First-principles data

Mn<sub>2</sub>SiO<sub>6</sub> (#58) by HSE06 => atomic volume 8.6 Å³/atom
Be<sub>4</sub>As<sub>2</sub>S (#119) by r2SCAN+rVV10 => atomic volume 14.5 Å³/atom
Li<sub>5</sub>CoO<sub>4</sub> (#41) by r2SCAN+U => atomic volume 9.5 Å³/atom
Cr<sub>4</sub>Si<sub>3</sub> (#148) by r2SCAN => atomic volume 12.3 Å³/atom
Si<sub>3</sub>BN<sub>5</sub> (#147) by r2SCAN => atomic volume 10.2 Å³/atom
TiPdAuIn (#216) by r2SCAN => atomic volume 17.2 Å³/atom
Hf<sub>2</sub>PNS (#11) by r2SCAN+rVV10 => atomic volume 17.4 Å³/atom
Sr<sub>2</sub>Y<sub>2</sub>Se<sub>5</sub> (#55) by r2SCAN => atomic volume 29.2 Å³/atom
Ga3TiO6 (C2) by r2SCAN+U => atomic volume 10.0 Å³/atom
CaAlSn<sub>5</sub> (#143) by r2SCAN => atomic volume 31.6 Å³/atom
SrSn<sub>6</sub> (#166), NSP calculation by r2SCAN+rVV10 => atomic volume 34.6 Å³/atom
Mn<sub>2</sub>Fe<sub>2</sub>Co (#160) by r2SCAN => atomic volume 12.1 Å³/atom